First-principles data

Formula & Case & Method & Remark & Result \\
\hline
bare TiN(100) slab & inhibitor layer of (dimethylamino)dimethyl(3,3,3-trifluoropropyl)silane (bound by SiMe2(C2H4CF3)(NMe2) → SiC7H15NF3* + ½ H2), 1.78 nm² surface unit cell & optB88-vdW//r2SCAN+rVV10 & r2SCAN+rVV10 missed its lab check on layers' densities and losses; this layer may not form & reaction energy per added molecule (from 0 to 0.6 per nm²) -1.07 eV \\
clean Cu(111) surface & inhibitor layer of dichlorodimethylsilane (bound by SiMe2Cl2 → SiC2H6Cl* + Cl*), 1.48 nm² surface unit cell & optB88-vdW//r2SCAN+rVV10 & r2SCAN+rVV10 missed its lab check on layers' densities and losses; this layer may not form & reaction energy per added molecule (from 0 to 0.7 per nm²) -0.75 eV \\
clean W(110) surface & inhibitor layer of butanethiol (bound by BuSH → C4H9S* + ½ H2), 1.48 nm² surface unit cell & rev-vdW-DF2//r2SCAN+rVV10 & r2SCAN+rVV10 missed its lab check on layers' densities and losses & reaction energy per added molecule (from 0 to 0.7 per nm²) -2.56 eV \\
amorphous HfO2 with 6.7 OH per nm² & inhibitor layer of FC6H4NH2 (bound by FC6H4NH2 + OH* → C6H5NF* + H2O), 1.19 nm² cell & r2SCAN+rVV10 & this method missed its lab check on layers' densities and losses; one patch of a glass that a learned potential made & reaction energy per added molecule (from 0 to 0.8 per nm²) 0.23 eV \\